SiO2/Si(111), Si dangling bond (backed by three Si, a centre of the Pb family) near the interface, depth in Si = 0.9 Å, relative to interface 2 by TASK (remark: one site in one model; one charge is only metastable; the same calculation in HSE06 failed its lab check) → transition level above valence band of Si (+1/0) -0.24 eV